Task: estimate the HSE result for AlB3N4 (P-4m2).
Answer: theoretical band gap 4.75 eV

Task: estimate the r²SCAN+rVV10 result for Co3NiV2 (Cmmm) (5 GPa).
Answer: volume 10.6 Å³ per atom

Q: What does r²SCAN give for CaF6NaSc (P3)?
A: The density is 3.670 g/cm³, the mean distance to the nearest neighbour is 2.211 Å, the lattice constant a is 5.856 Å, the lattice constant c is 3.383 Å and the mean distance from the Sc site to its 9 nearest neighbours is 2.202 Å.

Q: What does HSE03 give for Cs2SF4Cl2 (I4/m)?
A: The theoretical band gap is 2.92 eV.